{"formula": "tetragonal Mn2IrGa intermetallic", "sg": "P4/mmm, tetragonal", "xc": "r2SCAN with spin–orbit coupling", "Mn orbital moment for magnetization along the a axis [Bohr magnetons]": 0.042}
{"formula": "tetragonal Ag2MnGeTe4", "sg": "I-42m, tetragonal", "xc": "r2SCAN with spin–orbit coupling", "μ_orb of Mn (spins ∥ [0 −0.09 1]) [Bohr magnetons]": 0.033, "Mn orbital moment for magnetization along the a axis [Bohr magnetons]": 0.022}
{"formula": "monoclinic NiPd8Ga2 intermetallic", "sg": "C2/m, monoclinic", "xc": "r2SCAN with spin–orbit coupling", "μ_orb of Ni (spins ∥ [0.32 0 1]) [Bohr magnetons]": 0.071, "orbital magnetic moment of nickel with spins along the b axis [Bohr magnetons]": 0.073}
{"formula": "tetragonal V4MnRh5 intermetallic", "sg": "P4/mmm, tetragonal", "xc": "r2SCAN with spin–orbit coupling", "orbital moment of Mn for c-axis magnetisation [Bohr magnetons]": 0.010, "Mn orbital moment for magnetization along the a axis [Bohr magnetons]": 0.013}
{"formula": "trigonal zinc manganese fluoride ZnMnF6", "sg": "P-31c, trigonal", "xc": "r2SCAN with spin–orbit coupling", "orbital moment of Mn for c-axis magnetisation [Bohr magnetons]": -0.017, "orbital magnetic moment of manganese with spins along [1 −1 0] [Bohr magnetons]": -0.018}
{"formula": "tetragonal chromium manganese nickel nitride CrMn2NiN", "sg": "P-4m2, tetragonal", "xc": "r2SCAN with spin–orbit coupling", "orbital moment of Cr for c-axis magnetisation [Bohr magnetons]": -0.002, "orbital moment of Mn for c-axis magnetisation [Bohr magnetons]": 0.005, "Cr orbital moment for magnetization along the a axis [Bohr magnetons]": -0.010, "Mn orbital moment for magnetization along the a axis [Bohr magnetons]": 0.011}
{"formula": "cubic cobalt iridium copper silicide CoIrCuSi", "sg": "F-43m, cubic", "xc": "r2SCAN with spin–orbit coupling", "orbital magnetic moment of cobalt with spins along [1 −1 1] [Bohr magnetons]": 0.024, "orbital magnetic moment of iridium with spins along [1 −1 1] [Bohr magnetons]": -0.024, "orbital magnetic moment of silicon with spins along [1 −1 1] [Bohr magnetons]": -0.006, "orbital magnetic moment of cobalt with spins along [110] [Bohr magnetons]": 0.018, "orbital magnetic moment of iridium with spins along [110] [Bohr magnetons]": 0.019}
{"formula": "Cs2KMnF6", "sg": "I4/mmm", "xc": "r2SCAN with spin–orbit coupling", "Mn orbital moment for magnetization along the a axis [Bohr magnetons]": -0.004}